DFT results

[rev-vdW-DF2 + harmonic transition-state theory] outward diffusion of O at the TiN(100) surface, 1.4 O atoms/nm², from the lowest-energy site at a depth of 2.15–4.3 Å to the lowest-energy site within 2.15 Å below the surface (remark: not checked against measurements): log₁₀[k(200 °C)/s⁻¹] = -7.8, log₁₀[k(300 °C)/s⁻¹] = -4.1, log₁₀[k(400 °C)/s⁻¹] = -1.6
[BEEF-vdW + harmonic transition-state theory on rescaled rev-vdW-DF2 geometries and vibrations] inward diffusion of F at the Rh(111) surface, the most weakly bound atom of an adsorbed layer of 5.3 F atoms/nm² (3 per cell), with the others left on the surface, from its most stable site on the surface to that 2.15 to 4.3 Å deep (remark: not checked against measurements; a lower route may have been missed): log₁₀[k(200 °C)/s⁻¹] = -44.8, log₁₀[k(300 °C)/s⁻¹] = -34.9, log₁₀[k(400 °C)/s⁻¹] = -28.0
[transition-state theory on r²SCAN+rVV10] SiOₓ (amorphous, x = 1.5, cell formula Si44O66), reaction Si-Si + H2 → Si-H + H-Si of one molecule with one Si-Si bond, site picked for a low transition state and a low product: 2.36 Å bond, attacked Si coordinated by 2 O and 2 Si, leaving Si coordinated by 2 O and 2 Si at 100°, 101°, 108° to the bond (remark: not checked against measurements; the glass is a bond-switching model; other bonds change too; may be several orders of magnitude too high; the highest of 2 saddles; no tunnelling or back reaction): log₁₀ k (k in s⁻¹, from the reactant complex, 25 °C) = -10.6, log₁₀ of the pseudo-first-order rate constant per bond in s⁻¹, in equilibrium with gas at 1 bar and 25 °C = -23.6
[transition-state theory on r²SCAN+rVV10] non-crystalline GeS2, reaction S-S + H2O → S-OH + H-S of one molecule with one S-S bond, one bond chosen as typical (2.06 Å), attacked S coordinated by 1 S and 1 Ge, leaving S by 1 S and 1 Ge, angle to the bond 102° (remark: not checked against measurements; a learned potential made the glass; may be several orders of magnitude too high; the highest of 2 saddles; no tunnelling or back reaction): log₁₀ k (k in s⁻¹, from the reactant complex, 25 °C) = -36.0, log₁₀ of the pseudo-first-order rate constant per bond in s⁻¹, in equilibrium with gas at 1 bar and 25 °C = -38.3
[transition-state theory on r²SCAN+rVV10] non-crystalline Zn2SiO4, reaction Zn-O + CH3OH → Zn-OCH3 + H-O of one molecule with one Zn-O bond, at one typical 2.01 Å bond of the attacked ZnO4 unit, leaving-group O attached to 1 Si and 3 Zn, its other bonds at 95°, 123° and 135° to this one (remark: not checked against measurements; a learned potential made the glass; other bonds change too; may be several orders of magnitude too high; the search is unsure in glasses with a metal; includes the molecule's move from another atom, where it may react more easily; no tunnelling or back reaction): log₁₀ k (k in s⁻¹, from the reactant complex, 25 °C) = -14.6
[RPBE + harmonic transition-state theory on rescaled rev-vdW-DF2 geometries and vibrations] inward migration of F at Si-terminated C49-TiSi2(021), axes a < c < b, 1.2 F atoms/nm², from its most stable site on the surface to that up to 2.37 Å deep (remark: not checked against measurements; the real surface would probably be partly covered by its own adatoms): log₁₀[k(200 °C)/s⁻¹] = -22.8, log₁₀[k(300 °C)/s⁻¹] = -16.7, log₁₀[k(400 °C)/s⁻¹] = -12.3
[BEEF-vdW + harmonic transition-state theory on rescaled rev-vdW-DF2 geometries and vibrations] outward diffusion of N at the Ru(10-10) surface, the most weakly bound atom of an adsorbed layer of 10.1 N atoms/nm² (7 per cell), with the others left on the surface, from its most stable site 2.15 to 4.3 Å deep to that up to 2.15 Å deep (remark: not checked against measurements; the saddle leads to a state with another adatom moved): log₁₀[k(200 °C)/s⁻¹] = 2.7, log₁₀[k(300 °C)/s⁻¹] = 4.4, log₁₀[k(400 °C)/s⁻¹] = 5.7
[transition-state theory on r²SCAN+rVV10] non-crystalline Zr2Al2O7, reaction Al-O + H2 → Al-H + H-O of one molecule with one Al-O bond, attack on Al with 5 O ligands, at one bond of length 1.81 Å selected for a low TS, leaving O attached to 1 Al and 2 Zr at 101° and 125° relative to the bond (remark: not checked against measurements; a learned potential made the glass; other bonds change too; the search is unsure in glasses with a metal; the attacked bond doesn't fully break; no tunnelling or back reaction): log₁₀ k (k in s⁻¹, from the reactant complex, 400 °C) = 7.4, log₁₀ of the pseudo-first-order rate constant per bond in s⁻¹, in equilibrium with gas at 1 bar and 400 °C = -4.2, log₁₀ k (k in s⁻¹, from the reactant complex, 900 °C) = 9.7, log₁₀ of the pseudo-first-order rate constant per bond in s⁻¹, in equilibrium with gas at 1 bar and 900 °C = 0.3